First-principles data

[r2SCAN+rVV10] methylated amorphous SiO2 (a model of SiOCH), with 2.8 Si-CH3 and 1.4 OH per nm², reaction O-H* + Ru(tmm)(CO)3 → O-Ru(CO)3(tmm·H)* (Ru(tmm)(CO)3 = tricarbonyl(trimethylenemethane)ruthenium) at a full inhibitor layer of (dimethylamino)dimethyl(3,3,3-trifluoropropyl)silane (bound by SiMe2(C2H4CF3)(NMe2) + H* → SiC5H10F3* + C2H7N; 0.7 per nm²), 1.45 nm² cell (remark: an unconfirmed saddle; one patch of a glass that a learned potential made; the slab may have a lower form): net Bader charge of the reacting O atom at the TS = -1.42 e, net Bader charge of the reacting H atom at the TS = 0.50 e, net Bader charge of the reacting Ru atom at the TS = 1.02 e, net Bader charge of the reacting C atom at the TS = -0.18 e
[r2SCAN+rVV10] clean amorphous HfO2, reaction aniline → NHPh* + H* (by N-H scission), simulation cell cross-section 1.19 nm² (remark: one patch of a glass that a learned potential made): net Bader charge of the reacting O atom at the TS = -1.33 e, net Bader charge of the reacting Hf atom at the TS = 2.68 e, net Bader charge of the reacting N atom at the TS = -1.25 e, net Bader charge of the reacting H atom at the TS = 0.59 e
[r2SCAN+rVV10] OH-terminated amorphous Al2O3 (7.2 OH nm⁻²), reaction O-H* + MoF6 → O-MoF5* + HF at a full inhibitor layer of bis(dimethylamino)dimethylsilane (bound by SiMe2(NMe2)2 + H* → SiC4H12N* + C2H7N; 1.8 per nm²), simulation cell cross-section 1.11 nm² (remark: one patch of a glass that a learned potential made; the slab has a lower form): net Bader charge of the reacting O atom at the TS = -1.29 e, net Bader charge of the reacting H atom at the TS = 0.68 e, net Bader charge of the reacting Mo atom at the TS = 2.88 e, net Bader charge of the reacting F atom at the TS = -0.73 e